Calculated properties

Y2Te3 (Immm) (spin polarization neglected) was studied in r2SCAN+rVV10, where its ρ_calc equals 5.33 g/cm³ and its cohesion energy equals 4.90 eV atom⁻¹.
Na4WSe4S (P2_12_12_1) was studied in r²SCAN, where its ρ_calc equals 3.79 g/cm³, its energy above the convex hull of competing phases equals 38 meV atom⁻¹ and its cohesion energy equals 3.50 eV atom⁻¹.
Within r²SCAN, LiSrCuO2 (Cm) is found to have a ρ_calc of 4.58 g/cm³, an energy above the convex hull of competing phases of 38 meV atom⁻¹ and a cohesion energy of 4.54 eV atom⁻¹.
Within r2SCAN+rVV10, PdC (P2_1/m) (spin polarization neglected) is found to have a ρ_calc of 8.42 g/cm³, a cohesion energy of 6.00 eV atom⁻¹ and a N(EF) of 0.859 per eV per atom.
Ni2CuSi2 (P2_1/m) was studied in r²SCAN, where its ρ_calc equals 6.79 g/cm³, its energy above the convex hull of competing phases equals 72 meV atom⁻¹, its cohesion energy equals 4.82 eV atom⁻¹ and its N(EF) equals 0.29 per eV per atom.
ZrC2O5 (P-1) was studied in r2SCAN+rVV10, where its ρ_calc equals 3.21 g/cm³, its energy above the convex hull of competing phases equals 88 meV atom⁻¹, its cohesion energy equals 6.57 eV atom⁻¹ and its N(EF) equals 0.01 per eV per atom.
Within r²SCAN, Li3(B2H7)(BH4)2 (P1) is found to have a ρ_calc of 0.72 g/cm³, an energy above the convex hull of competing phases of 34 meV atom⁻¹ and a cohesion energy of 3.23 eV atom⁻¹.
Within r2SCAN+U, Ti2IrO6 (P21/c) is found to have a ρ_calc of 6.79 g/cm³, an energy above the convex hull of competing phases of 42 meV atom⁻¹ and a N(EF) of 0.12 per eV per atom.